Calculated properties

According to PET-OMat-S (machine-learned potential), PdIrYLa [F4̄3m] (remark: without LO-TO splitting) has a highest-frequency Γ mode without LO–TO splitting of 148 cm-1.

According to DFT (PBEsol), Ca₄TeSIBr [P2/m] has a longitudinal sound velocity vl (polycrystalline) of 3.960 km s⁻¹, a transverse elastic wave velocity in the polycrystal of 2.252 km s⁻¹ and a Debye temperature from elastic wave velocities of 246.0 K.

According to RPA@r2SCAN, copper(I) aluminate (CuAlO₂) [I4̄2d] has a ΔEf of -2.18 eV per atom.

According to DFT (PBEsol), Li₂CsSb [R3̄m] has a K0 of 17 GPa.